Simulation summary

compound	symmetry	system	functional	remark	result
In2Ga3AlSb6	P3m1	+4.5% shear strain between [1-100] and [11-20]	PET-OMAD-S+D3(BJ) (machine-learned potential)	-	ΔE vs. the undeformed cell 4.683 meV atom⁻¹; shear stress σs 1.123 GPa
CoNiPt2	Cmmm, #65	+2% biaxial (010) strain at constant perpendicular cell length	MACE-MPA-0 (machine-learned potential)	-	ΔE vs. the undeformed cell 16.18 meV atom⁻¹; direction-averaged in-plane stress σip (positive for tension) 9.069 GPa
BiO6Pb2Ta	Amm2, #38	(001) in-plane biaxial strain of +0.8%	SevenNet-0 (machine-learned potential)	-	ΔE vs. the undeformed cell 0.758 meV atom⁻¹; direction-averaged in-plane stress σip (positive for tension) 0.852 GPa
copper indium oxide	P3m1, #156	+3% uniaxial deformation along [0001]	PET-OMAD-S (machine-learned potential)	-	ΔE vs. the undeformed cell 3.101 meV atom⁻¹; stress along the uniaxial loading direction (positive for tension) 2.429 GPa
titania	P3_121, #152	(0001) in-plane biaxial strain of +2%	DFT (PBEsol)	-	ΔE vs. the undeformed cell 3.065 meV atom⁻¹; direction-averaged in-plane stress σip (positive for tension) 1.375 GPa
TaNbRu2	P4/mmm	-1.6% biaxial strain in the (001) plane	DFT (PBEsol)	doubtful	ΔE vs. the undeformed cell 7.669 meV atom⁻¹
hexagonal close-packed ruthenium metal	-	(10-10) in-plane biaxial strain of -0.75%	EAM (force field)	-	ΔE vs. the undeformed cell 3.522 meV atom⁻¹; direction-averaged in-plane stress σip (positive for tension) -5.831 GPa
CaGaAl2As	P3m1	-3% uniaxial strain along [0001]	PET-OMAD-S (machine-learned potential)	-	ΔE vs. the undeformed cell 3.631 meV atom⁻¹; stress along the uniaxial loading direction (positive for tension) -1.782 GPa
silver(I) nitrate	R3c, #161	-1% uniaxial deformation along [0001]	MACE-MPA-0+D3(BJ) (machine-learned potential)	doubtful: it relaxed to a cell whose proportions differ from the given one's by over 8%	ΔE vs. the undeformed cell 0.137 meV atom⁻¹; stress along the uniaxial loading direction (positive for tension) -0.330 GPa
AlAs4GaIn2	Pm, #6	(010) in-plane biaxial strain of +0.75%	DFT (PBE)	-	ΔE vs. the undeformed cell 0.788 meV atom⁻¹; direction-averaged in-plane stress σip (positive for tension) 0.778 GPa
As5In6Sb	P3m1, #156	uniaxial [0001] strain of -3%, laterally clamped	DFT (r2SCAN)	-	ΔE vs. the undeformed cell 8.988 meV atom⁻¹; stress along the uniaxial loading direction (positive for tension) -3.266 GPa
In7AlN8	Pm	-1% biaxial strain in the (001) plane	DFT (PBE)	-	ΔE vs. the undeformed cell 2.593 meV atom⁻¹; direction-averaged in-plane stress σip (positive for tension) -2.597 GPa
Co6Ge6Ti	P6/mmm, #191	(0001) in-plane biaxial strain of -3%	DFT (PBEsol)	doubtful	ΔE vs. the undeformed cell 29.47 meV atom⁻¹
CdSSeZn	R3m, #160	(0001) in-plane biaxial strain of -1%	PBEsol+U	-	ΔE vs. the undeformed cell 1.526 meV atom⁻¹; direction-averaged in-plane stress σip (positive for tension) -1.040 GPa
NbS5SeW2	-	sheet, ε = +3% along the shortest lattice translation, zero transverse strain	PET-OMat-S (machine-learned potential)	-	ΔE vs. the undeformed cell 9.507 meV atom⁻¹; uniaxial stress (tension positive) 3.212 N/m
AlGaIn2N4	Pm, #6	[001]–[010] shear strain: +3.6%	DFT (PBE)	-	ΔE vs. the undeformed cell 3.789 meV atom⁻¹; shear stress σs 2.508 GPa